Calculated properties

Formula; Space group; System; Method; Remark; Result
TiCu2Ga; Fm-3m; (110) surface, 4.2 Å film; LDA; -; density of states within about 0.2 eV of the Fermi energy 0.888 states/eV per atom
(100)-oriented BiNi surface; Cmcm; 3.7 Å thick film; r²SCAN+rVV10; doubtful; density of states within about 0.2 eV of the Fermi energy 0.654 states/eV per atom
SrLaGa2; P21/m; (010) surface, 6.5 Å film; r²SCAN+SOC; -; density of states within about 0.2 eV of the Fermi energy 0.783 states/eV per atom
(100)-oriented GaAg2Ca surface; Pnma; 11.6 Å thick film; LDA; doubtful; density of states within about 0.2 eV of the Fermi energy 0.399 states/eV per atom
Sn2ZnY; -; (100) film, ca. 9 Å thick; HISS; -; density of states within about 0.2 eV of the Fermi energy 0.357 states/eV per atom
VMo; Pmmn; -; HISS; -; density of states within about 0.2 eV of the Fermi energy 0.631 states/eV per atom
(110)-oriented Ru2BaO8 surface; C2/m; 9.4 Å thick film; PBEsol; -; "density of states within about 0.2 eV of the Fermi energy 0.759 states/eV per atom; spin polarization near the Fermi level 75.42 %; max. atomic spin moment ms 0.466 μ_B"
Mo2Ru3Ni; P3m1; (11-20) surface, 6.8 Å film; PBEsol; -; density of states within about 0.2 eV of the Fermi energy 1.272 states/eV per atom
HfPd5In4; P4/mmm; (110) surface, 9.4 Å film; BEEF-vdW; doubtful; density of states within about 0.2 eV of the Fermi energy 0.433 states/eV per atom
(11-20)-oriented Cu4ScP2 surface; R-3m; 7.8 Å thick film; r²SCAN+rVV10; -; density of states within about 0.2 eV of the Fermi energy 0.210 states/eV per atom
Ga2NiCa; Cmcm; -; r²SCAN+SOC; -; density of states within about 0.2 eV of the Fermi energy 0.438 states/eV per atom
ScHfAu4; C2/m; (010) surface, 7.0 Å film; r2SCAN; -; density of states within about 0.2 eV of the Fermi energy 0.583 states/eV per atom
AuCa6Sb2; -; (10-10) film, with a thickness of about 14 Å, orientation given in the ordered crystal's own axes; rev-vdW-DF2; -; density of states within about 0.2 eV of the Fermi energy 0.380 states/eV per atom
(110)-oriented Ni8Ti surface; I4/mmm; 15.8 Å thick film; r2SCAN; -; "density of states within about 0.2 eV of the Fermi energy 0.903 states/eV per atom; spin polarization near the Fermi level -66.50 %; max. atomic spin moment ms 0.559 μ_B"
Al2TaTi3C2; P3m1; -; PBEsol; -; density of states within about 0.2 eV of the Fermi energy 0.361 states/eV per atom
ZrCl; P-3m1; sheet, 1L; mTASK; -; density of states within about 0.2 eV of the Fermi energy 0.506 states/eV per atom
(110)-oriented CuRhTi surface; I4mm; 4.4 Å thick film; r2SCAN; -; density of states within about 0.2 eV of the Fermi energy 0.875 states/eV per atom
(110)-oriented MoW2Nb surface; F-43m; 4.5 Å thick film; r²SCAN+SOC; doubtful; density of states within about 0.2 eV of the Fermi energy 0.845 states/eV per atom
TaWO4; Pmn21; (100) surface, 8.3 Å film; LDA; -; density of states within about 0.2 eV of the Fermi energy 0.248 states/eV per atom
(100)-oriented CuPtRhNb surface; I-4m2; 7.8 Å thick film; LDA; -; density of states within about 0.2 eV of the Fermi energy 1.036 states/eV per atom
Sc4RhInGa2; R-3m; (11-20) surface, 9.5 Å film; r²SCAN+rVV10+SOC; -; density of states within about 0.2 eV of the Fermi energy 0.680 states/eV per atom
(110)-oriented PtCo2 surface; I4/mmm; 3.7 Å thick film; PBEsol+SOC; -; "density of states within about 0.2 eV of the Fermi energy 1.372 states/eV per atom; max. atomic spin moment ms 1.904 μ_B; largest absolute orbital contribution to an atom's magnetic moment 0.118 μ_B"
Sn2Ca; -; (10-10) film, around 12 angstroms thick, outermost tin swapped out for gallium; TASK; doubtful; density of states within about 0.2 eV of the Fermi energy 0.278 states/eV per atom
Mg2Ir3Sb; -; (10-10) film, about 8 Å thick (on the ordered crystal's own axes), with In for the outermost Mg; HSE06; -; density of states within about 0.2 eV of the Fermi energy 0.241 states/eV per atom